Calculated properties

[rev-vdW-DF2//r²SCAN+rVV10] initially bare a-HfO2 after replacement of 5.0 O/nm² with Cl (2 Cl per O replaced), cell area 1.20 nm² (remark: a rebuilt layer, which a real surface needn't reach; one patch of a glass that a learned potential made): change in vacuum level on surface modification, aligned to the potential in the slab interior = 1.35 eV
[RPBE//r²SCAN+rVV10] Si(111):H (one H per top Si atom) after 7.8 nm⁻² of the H is displaced by F, cell area 1.15 nm² (remark: r2SCAN+rVV10 missed its lab check on level shifts): change in vacuum level on surface modification, aligned to the potential in the slab interior = 1.79 eV